Computed values

Formula & Space group & System & Theory & Remark & Defect formation energy [eV] \\
\hline
TiHf₂S₂Se₄ & P3̄m1, #164 & neutral missing S atom, 36 atoms per supercell, pure elements as reference & rVV10 & - & 2.32 \\
AgAu₆Zr & C2/m, #12 & neutral Zr antisite on the Ag site, 32 atoms per supercell, pure elements as reference & DFT (PBEsol) & - & -1.40 \\
D022 MoNi3 & I4/mmm & neutral Mo vacancy, 36-atom cell, Mo-rich & hybrid DFT (HSE06) & doubtful: it includes the strain energy of another functional's geometry & 1.33 \\
In9GaSn2 & P4/mmm & neutral In-on-Sn antisite, 24-atom cell, from the pure elements & DFT (r2SCAN) & - & -0.21 \\
Al₄Ga₂P₃As₃ & Pm, #6 & neutral missing Al atom (site 1 of 4), 24 atoms per supercell, pure elements as reference & DFT (r2SCAN) & - & 4.74 \\
SrP₄ & P2₁/c, #14 & neutral missing P atom (4-fold site), P-rich limit, 30-atom supercell & DFT (PBEsol) & - & 1.22 \\
In₆AsSb₅ & P4mm, #99 & neutral As antisite on the Sb site (site 2 of 5), 24 atoms per supercell, pure elements as reference & PET-MAD-S 1.6 (machine-learned potential) & - & 0.05 \\
CaRh3Ga2 & P6/mmm & neutral Ga vacancy, 36-atom cell, from the pure elements & hybrid DFT (HSE06) & doubtful: it includes the strain energy of another functional's geometry & 3.41 \\
gold(III) oxide chloride & R3̄, #148 & neutral missing O atom, 36 atoms per supercell, pure elements as reference & MACE-MPA-0 (machine-learned potential) & - & 1.52 \\
ZnIr₂Zr & Fm3̄m, #225 & neutral missing Ir atom, 32 atoms per supercell, pure elements as reference & DFT (PBEsol) & - & 1.39 \\
PdCo₃Ti₄ & R3̄m, #166 & neutral Co antisite on the Pd site, 32 atoms per supercell, pure elements as reference & PET-OMat-S (machine-learned potential) & - & -0.07 \\
C15 Pt₂Pu & - & neutral Pu antisite on the Pt site, Pt-rich limit, 24-atom supercell & DFT (r2SCAN) & doubtful: it includes the strain energy of another functional's geometry & 3.29 \\
CaMn2NAs & Cmcm & neutral Mn-on-Ca antisite, 30-atom cell, from the pure elements & DFT (r2SCAN) & - & 2.99 \\
ordered GaP₀.₇₅Sb₀.₂₅ & R3m, #160 & neutral missing P atom (site 2 of 3), 32 atoms per supercell, pure elements as reference & DFT (PBEsol) & doubtful & 2.75 \\
elemental iodine & C2, #5 & neutral I vacancy (site 3 of 4), 24 atoms per supercell, pure elements as reference & DFT-LDA & doubtful: it includes the strain energy of another functional's geometry & 0.94 \\
UGeTe & I4/mmm, #139 & neutral missing U atom, 30 atoms per supercell, pure elements as reference & DFT (PBEsol) & - & 2.01 \\
copper cadmium germanium selenide & Pc, #7 & neutral Cu antisite on the Ge site, 32 atoms per supercell, pure elements as reference & PET-OMAD-S (machine-learned potential) & - & 1.08 \\
TaRhCu4 & F-43m & neutral H interstitial, 24-atom cell, from the pure elements & DFT (PBEsol) & - & 0.22 \\
B33 PtHf & Cmcm, #63 & neutral Pt antisite on the Hf site, Hf-rich limit, 24-atom supercell & hybrid DFT (HSE06) & doubtful: it includes the strain energy of another functional's geometry & 4.42 \\
Ag₆TeO₈ & R3̄, #148 & neutral native Ag interstitial, 30 atoms per supercell, pure elements as reference & r2SCAN+D3(BJ)-ATM & - & 1.02 \\
Cu₅Rh & R32, #155 & neutral missing Cu atom (next to 10 Cu and 2 Rh), Cu-rich limit, 24-atom supercell & SCAN+rVV10 & doubtful: it includes the strain energy of another functional's geometry & 1.28 \\
Cd4Zn4Se7Te & Pmm2 & neutral Zn interstitial, 32-atom cell, from the pure elements & mBEEF & doubtful: it includes the strain energy of another functional's geometry & 2.59 \\
Ag14SnGe & Amm2 & neutral Ag vacancy (site 5 of 7), 32-atom cell, from the pure elements & DFT (PBEsol) & - & 1.05 \\
ordered Cd₀.₆Zn₀.₄Se₀.₈Te₀.₂ & Imm2, #44 & neutral missing Se atom (next to 3 Cd and 1 Zn), 30 atoms per supercell, pure elements as reference & PET-OMat-S (machine-learned potential) & - & 2.52 \\
CrTi₄N₅ & R3̄m, #166 & neutral missing Ti atom (site 1 of 2), 40 atoms per supercell, pure elements as reference & MACE-MPA-0 (machine-learned potential) & - & 3.12 \\
HgCd₅Te₆ & P1, #1 & neutral Hg antisite on the Te site (site 1 of 6), 24 atoms per supercell, pure elements as reference & PBEsol+D3 & doubtful: it includes the strain energy of another functional's geometry & 2.99 \\
NbTiHf₂Si₈ & C222, #21 & neutral Hf antisite on the Si site (next to 3 Hf, 1 Nb, 9 Si and 1 Ti), 36 atoms per supercell, pure elements as reference & optPBE-vdW & doubtful: it includes the strain energy of another functional's geometry & 1.43 \\
ordered Sn₀.₁₈₇₅Ge₀.₄₃₇₅Si₀.₃₇₅ & Cm, #8 & neutral missing Sn atom (site 3 of 3), 32 atoms per supercell, pure elements as reference & hybrid DFT (HSE06) & doubtful: it includes the strain energy of another functional's geometry & 1.88 \\
Zn₃SSe₂ & Cm, #8 & neutral missing Se atom (site 4 of 4), 36 atoms per supercell, pure elements as reference & PET-MAD-S 1.6 (machine-learned potential) & - & 3.73 \\
Al₂Nb₂Ti₃C₃ & R3̄m, #166 & neutral missing Ti atom (6-fold site), 40 atoms per supercell, pure elements as reference & WC & doubtful: it includes the strain energy of another functional's geometry & 7.07 \\
KLaGeS4 & P21 & neutral Ge vacancy, 28-atom cell, from the pure elements & PBEsol+D3(BJ) & doubtful: it includes the strain energy of another functional's geometry & 3.63 \\
MoPd9Ag2 & P4/mmm & neutral O interstitial, 24-atom cell, from the pure elements & DFT (r2SCAN) & - & 0.03 \\